{"formula": "carbon (C)", "sg": "#227", "case": "germanium-magnesium pair (GeC–MgC), charge -1, spin 1/2, about Cs symmetry, nucleus: Ge with 4 C at 1.86 to 2.01 Å and 1 Mg at 2.25 Å, part of the defect, 2.01 Å from the atom with the most spin", "xc": "DD-PBE0 on HSE06 geometries", "quadrupole coupling eQVzz/h of ⁷³Ge [MHz]": -39.1, "net spin on the atom (in its Voronoi cell) [electrons]": 0.015}
{"formula": "w-GaN:Cr with Cr at 4.17% of cation sites", "case": "single-domain, fully relaxed Ga46Cr2N48 supercell, one special quasi-random structure", "xc": "HSE06", "remark": "not checked against measurements", "piezoelectric constant e33 [C/m²]": 0.85, "piezoelectric constant e31 [C/m²]": -0.41, "piezoelectric constant e15 [C/m²]": -0.19, "piezoelectric constant e31,f of a clamped film [C/m²]": -0.63}
{"formula": "β-Ga2O3", "sg": "C2/m", "case": "S on O's site next to a vacancy of Ga, on the Ga site with 4 O neighbours at a mean 1.84 Å and the O site with 3 Ga neighbours at a mean 1.87 Å, net spin 0 μB at charge +3 and 1 μB at charge +2", "xc": "HSE06", "remark": "it has rearranged away from the named sites; the same atoms are lower as another defect; one charge is never the lowest (negative U); from an extrapolated curve; such values missed their lab check", "relaxation energy (charge +2, from the geometry of charge +3) [eV]": 1.69}
{"formula": "a single Mn adatom on Hf(0001)", "xc": "PBEsol", "remark": "the same calculation in r2SCAN+rVV10 missed its lab check on metal adatoms; the adatom is metastable, as it's lower once it enters or rearranges the surface", "adsorption energy from the free atom (negative if bound) [eV]": -3.424}
{"formula": "β-phase ZrF4(-111)", "case": "ligand transfer F* + AlH(CH3)2 → H* + AlF(CH3)2, which hands H to a top Zr atom (originally bonded to 6 F), simulation cell with a 1.80 nm² cross-section parallel to the surface", "xc": "ωB97M-V//r²SCAN+rVV10", "remark": "r2SCAN+rVV10 missed its lab check on barriers; a higher saddle may lie on the way; a lower path may exist", "activation barrier (from the adsorbed state) [eV]": 0.57, "transition-state energy (relative to the separated reactants) [eV]": -0.95, "reverse barrier (from the adsorbed products) [eV]": 0.27, "overall barrier (largest rise from any state to a later one, desorption included) [eV]": 2.01}
{"formula": "interstitial O near the interface of amorphous Al2O3 on amorphous In3GaZn2O8", "case": "2.8 Å into the amorphous In3GaZn2O8 from interface 1, bonded to 1 In + 1 O + 1 Zn at charge +2, bonded to 1 Al + 2 In + 1 Zn at charge -2", "xc": "HISS", "remark": "one site in one model; not converged with the cell's size; its depth differs with its charge; the same calculation in HSE06 missed its lab check", "transition level above valence band of amorphous In3GaZn2O8 (0/-2) [eV]": 2.06}
{"formula": "CH3 adsorbed on Al-terminated RuAl(100) precovered with 3.1 (Cp) per nm²", "case": "1.61 nm² of surface per periodic cell", "xc": "r²SCAN+rVV10//rev-vdW-DF2", "remark": "the same calculation in rev-vdW-DF2 missed its lab check on clean surfaces", "adsorption energy (negative if bound) [eV]": -1.83}
{"formula": "gas-phase oxidative addition Ru(tmm)(CO)2 + H2S → RuH(tmm)(SH)(CO)2", "case": "tmm: trimethylenemethane", "xc": "transition-state theory with Eckart tunneling on ωB97M-V//ωB97X-D3(BJ)", "remark": "this method missed its lab check on rates; needs a change of spin, so may be far slower; may be far slower at low pressure; a path in another spin may be far faster", "log10 of the reaction probability per collision (100 °C, triplet path, high-pressure limit)": -21.5, "log10 of the reaction probability per collision (200 °C, triplet path, high-pressure limit)": -17.7, "log10 of the reaction probability per collision (300 °C, triplet path, high-pressure limit)": -15.1, "log10 of the reaction probability per collision (400 °C, triplet path, high-pressure limit)": -13.3}